First-principles data

At the r2SCAN+rVV10 level, Au4MoTe4 (P1) shows a mean atomic volume of 24.0 Å^3/atom.